First-principles data

At the r2SCAN level, La2InGa2 (space group Cmmm, no. 65) shows a 5p orbital population per In atom (occupied states) of 2.0, an occupied In 5p band center relative to the Fermi level of -1.58 eV, a 4s orbital population per Ga atom (occupied states) of 1.0, an occupied Ga 4s band center relative to the Fermi level of -6.45 eV, a 4p orbital population per Ga atom (occupied states) of 2.2 and an occupied Ga 4p band center relative to the Fermi level of -2.20 eV.